Compound & Space group & Case & Method & Remark & Result & lab value \\
\hline
PtTe$_2$ & #12 & nanosheet, 2-layer & rVV10 & - & density of states within about 0.2 eV of the Fermi level 0.299 states/eV per atom & - \\
HfIrSn & #216 & (1 1 0) face, d$_{slab}$ = 4.5 Å & mBEEF & - & density of states within about 0.2 eV of the Fermi level 1.374 states/eV per atom & - \\
Ir$_3$Rh & - & thin (111)-oriented layer, approximately 9 Å thick, with Co on the outermost Rh sites & r2SCAN & - & density of states within about 0.2 eV of the Fermi level 1.110 states/eV per atom; spin polarisation near the Fermi level 8.88 %; largest spin moment on one atom 2.080 μB & - \\
ScZrN$_2$ & #166 & - & HISS & - & density of states within about 0.2 eV of the Fermi level 0.201 states/eV per atom; mean Fermi velocity 9.536 10⁵ m/s & - \\
CaCo$_2$BP & #107 & (1 0 0) face, d$_{slab}$ = 7.2 Å & PBEsol & - & density of states within about 0.2 eV of the Fermi level 0.536 states/eV per atom & - \\
TiPd$_2$In & #225 & (1 1 0) face, d$_{slab}$ = 4.5 Å & HSE06 & - & density of states within about 0.2 eV of the Fermi level 0.626 states/eV per atom & - \\
Rh2CoSe6 & C2/m & (110) surface, 10.7 Å film & r2SCAN & - & density of states within about 0.2 eV of the Fermi level 0.444 states/eV per atom & - \\
NbMoO4 & I-4m2 & (100) surface, 4.0 Å film & rMS-RPBEl & - & density of states within about 0.2 eV of the Fermi level 0.492 states/eV per atom & - \\
CrPd$_3$Cu$_3$ & #176 & (0001) face, d$_{slab}$ = 11.0 Å & PBEsol & not the ground state & density of states within about 0.2 eV of the Fermi level 0.835 states/eV per atom; spin polarisation near the Fermi level 55.21 %; largest spin moment on one atom 3.290 μB & - \\
MgIr$_8$ & - & thin (110)-oriented layer, film thickness ~12 Å, {100}-oriented with respect to the parent cubic axes, Ru in place of the outermost Ir & r2SCAN & - & density of states within about 0.2 eV of the Fermi level 1.243 states/eV per atom & - \\
Mn$_2$Ga$_2$Ge & #164 & (10-10) face, d$_{slab}$ = 7.1 Å & r2SCAN & - & density of states within about 0.2 eV of the Fermi level 0.434 states/eV per atom; spin polarisation near the Fermi level -22.11 %; largest spin moment on one atom 3.923 μB & - \\
TiNbMo & #156 & (11-20) face, d$_{slab}$ = 4.5 Å & r2SCAN & - & density of states within about 0.2 eV of the Fermi level 1.436 states/eV per atom & - \\
Tm & #225 & - & PBEsol+SOC & - & density of states within about 0.2 eV of the Fermi level 9.627 states/eV per atom; largest spin moment on one atom 1.015 μB; largest orbital moment on one atom, in size 1.967 μB & Tm (phase not stated): ordered moment 7 μB (for Tm, 4.2 K, 4 up 3 down antiphase structure, neutron diffraction) \\
ZrNbMn$_4$ & #164 & (10-10) face, d$_{slab}$ = 12.5 Å & r2SCAN & - & density of states within about 0.2 eV of the Fermi level 0.774 states/eV per atom; spin polarisation near the Fermi level -9.39 %; largest spin moment on one atom 4.078 μB & - \\
LaAg2Al2 & P4/nmm & (100) surface, 8.8 Å film & PBEsol & - & density of states within about 0.2 eV of the Fermi level 0.608 states/eV per atom & - \\
ordered Hf$_{0.5}$Ti$_{0.5}$Te$_2$ & #74 & (1 1 0) face, d$_{slab}$ = 8.3 Å & r2SCAN & - & density of states within about 0.2 eV of the Fermi level 0.111 states/eV per atom & - \\